DFT results

Calculations on the (112) surface of TaNb2Re in Immm with RPBE yield an E_ad of H using RPBE of -0.81 eV, an E_ad of N using RPBE of -1.91 eV and a RPBE adsorption energy difference E_ads(H) − E_ads(N) of 1.10 eV.
With RPBE, we obtain for Zr2N in P42/mnm an E_ad of H using RPBE of -1.11 eV and a ΔE(*H) − ΔE(*OH) (GGA-RPBE) of 1.48 eV.
Calculations on the (310) surface of La5InSe4 in I4/m with RPBE yield an E_ad of H using RPBE of -0.14 eV.
Calculations on the (001) surface of monoclinic NbTe2 in C2/m (slab: large) with RPBE yield an E_ad of H using RPBE of 0.40 eV, an E_ad of Cl using RPBE of 0.07 eV and a RPBE adsorption energy difference E_ads(H) − E_ads(Cl) of 0.33 eV.
Calculations on the (110) facet of MnCo5Al4 in P4/mmm with RPBE yield an E_ad of H using RPBE of -0.59 eV, an E_ad of S using RPBE of -2.28 eV and a RPBE adsorption energy difference E_ads(H) − E_ads(S) of 1.68 eV.
Calculations on the (121) facet of Mn2Ga3 in P4/m with RPBE yield an E_ad of H using RPBE of -0.08 eV, an E_ad of Cl using RPBE of -0.73 eV and a RPBE adsorption energy difference E_ads(H) − E_ads(Cl) of 0.65 eV.
With RPBE, we obtain for the (10-10) facet of BaSn3 in P63/mmc an E_ad of H using RPBE of 0.49 eV, an OH adsorption energy using the revised PBE functional of Hammer, Hansen and Nørskov of -0.45 eV and a ΔE(*H) − ΔE(*OH) (GGA-RPBE) of 0.94 eV.
With RPBE, we obtain for the (301) facet of Cu8Ge in I4/mmm an E_ad of H using RPBE of -0.17 eV, an OH adsorption energy using the revised PBE functional of Hammer, Hansen and Nørskov of 0.31 eV and a ΔE(*H) − ΔE(*OH) (GGA-RPBE) of -0.48 eV.